* (11-20) IrAl3 surface [P63/mmc], 4.3 Å thick: DFT-PBE DOS within ~0.2 eV of EF 0.340 states/eV per atom
* alpha-quartz silicon dioxide: HSE06@PBE calculated electronic band gap 7.5 eV; vs measured: band gap = 9.0 eV (quartz, approximate)